Calculated properties

## trigonal Cs<sub>2</sub>Ga<sub>2</sub>O<sub>7</sub>Sb<sub>2</sub> (P-3m1)
DFT (r2SCAN) results
electron effective mass: 0.90 m_0

## tetragonal As<sub>2</sub>CaPd<sub>5</sub>Sr (P4/mmm)
DFT (r2SCAN) results
density of states at the Fermi energy: 0.38 per eV per atom

## hexagonal PPtY (P6<sub>3</sub>/mmc)
DFT (r2SCAN) results
E<sub>f</sub>: -1.51 eV per atom

## Ga4V2O9 (P-3c1)
r2SCAN+U results
V-site V<sub>zz</sub>: 9.05 ×10²¹ V/m²
quadrupole asymmetry parameter for vanadium: 0.01
size of the V NMR quadrupolar coupling C<sub>Q</sub>: 11.4 MHz
highest zero-field quadrupole resonance frequency of the V nuclei: 2.44 MHz